DFT results

Crystal, Symmetry, Theory, Lowest zone-center optical phonon frequency (negative if imaginary) [1/cm]
Sc3Ru2Ni, P4/mmm, SevenNet-0 (machine-learned potential), 58.61
CaCuSn, P-62m, GGA-PBEsol, 89.83
Ca3Pd2Ga3Ge, P-62m, PET-OMAD-S (machine-learned potential), 78.33
Zr2IrP, P2_1/m, PET-OMAD-S (machine-learned potential), 94.60
Pd5Au7, C2/m, EAM (force field), 40.92
Ta2Pd4Au3, C2/m, MACE-MPA-0 (machine-learned potential), 71.69
TiV4Cr, C2/m, GGA-PBEsol, 68.41
TaPd6Cu5, Cmmm, PET-OMAD-S (machine-learned potential), 98.15